compound  space group  theory  ε_inf  optical refractive index  birefringence Δn  reflectivity below the band gap  electronic polarizability volume [Å³ per formula unit]
Fe(C3H6O)2(SCN)2  P-1  HSE06  2.80  1.67  0.296  0.064  26.6